With PBE0-D3(BJ), we obtain for gaseous [In(OtBu)]2 a dipole moment of 0.00 D, an E_HOMO of -5.52 eV, a computed HOMO–LUMO gap of 4.58 eV, a vibrational zero-point energy of 657.0 kJ/mol, a standard entropy S° at 298 K of 559 J/(mol K) and a wavenumber of the strongest IR-active mode in the harmonic approximation of 1218 cm-1.
Calculations on crystalline silicon (Fd-3m) doped to 1.5×10²¹ cm⁻³ with substitutional indium (3.12 atomic percent) (periodically repeated neutral dopants, lattice constants fixed at the undoped r2SCAN values, no SOC) with HSE06 on r2SCAN geometries (remark: not checked against measurements) yield a Fermi level depth below the valence band maximum (undoped host, rigid-band approximation, same hole concentration) of 0.394 eV and a DOS at the Fermi level in the rigid-band approximation (undoped host, same hole density) of 6.3e+21 per eV per cm³.
With LDA, we obtain for BeO with the sodium chloride structure (stress-free, space group Fm-3m, pseudocubic axes a ≤ b ≤ c) (remark: this method missed its lab check; the rock-salt cell is probably only metastable) a cell parameter a of 3.590 Å, a lattice constant b of 3.590 Å, a cell length c of 3.590 Å and a V_cell/Z of 11.57 Å^3.
With r2SCAN + T-matrix and Boltzmann transport, we obtain for As_N in β-trisilicon tetranitride (neutral off-center As on the N 6h site, directionally averaged) (remark: this method missed its lab check; may not be converged in the phonon mesh; this method makes the pure crystal's conductivity far too high; a defect's relative effect may be much too large) a defect concentration for a 10% reduction in lattice thermal conductivity at 300 K of 3e+18 cm^-3 and a defect concentration for a 50% reduction in lattice thermal conductivity at 300 K of 4.4e+19 cm^-3.
With PBEsol, we obtain for the band of the O-H stretch of weakly hydrogen-bonded OH bonded to Si (one mode per cell) at the reacting site before the step O-H* + GaMe3 → O-GaMe2* + CH4 on (101) surface of α-cristobalite SiO2 with 4.9 Q³ silanols/nm² (A_cell = 1.6 nm²) (remark: not checked against measurements; rough, from few k-points) a sum of the two in-plane components of the infrared intensity per cell of 540 km/mol.
With r2SCAN, we obtain for chlorine at the coincidence-lattice interface of rhodium (111) with the nitrogen-terminated (0001) face of WC-type TaN (solute in place of Rh, 0.8 Å away from the interface plane, areal density one solute per 1.00 nm², 16:13 cell matching, rotation angle 13.9°, TaN in-plane strains of 1.5% and 1.5%) (remark: not checked against measurements; an idealized interface, with no sites tried inside the TaN) a solute segregation energy, referenced to a substitutional site in bulk Rh (negative values favour segregation) of -1.23 eV.
With PBEsol (partly with r2SCAN force constants) + T-matrix and Boltzmann transport, we obtain for Ag_Al in α-aluminium oxide [R-3c] (-2 charge state, Ag relaxed off-center, excluding scattering by free carriers, orientationally averaged) (remark: the same calculation in r2SCAN missed its lab check on dopants that give free carriers; the defect's scattering is probably a little low; may not be converged in the phonon mesh) a lattice thermal conductivity (LTC) with 1 × 10^17 defects/cm^3 at T = 300 K of 36.4 W/(m·K), a phonon heat conductivity for 1 × 10¹⁸ defects per cubic centimetre at 300 K of 36.1 W/(m·K), a 300 K lattice thermal conductivity at a defect density of 1E19 cm-3 of 33.8 W/(m·K), a lattice contribution to the thermal conductivity at 300 K with 1 × 10²⁰ defects per cm³ of 24.1 W/(m·K) and a lattice thermal conductivity at 300 K for a defect concentration of 1 × 10²¹ cm⁻³ of 10.2 W/(m·K).
Calculations on N at the coincidence interface of Cu(111) with Ta-terminated trigonal Ta2N(0001) (one solute atom per 0.72 nm², matched at 13:9 surface cells, rotated by 13.9°, Ta2N strained by -1.2% and -1.2%) with r2SCAN (remark: this method missed its lab check; an idealized interface, with no sites tried inside the Ta2N; the conductor would break within itself first) yield an effect of solute on work of separation, per solute atom, Rice-Wang (positive = cohesion-enhancing, negative = embrittling), Ta2N-side fracture surface carrying the solute of -1.82 eV and a ΔW_sep/A, solute on the Ta2N fracture surface of -0.41 J/m^2.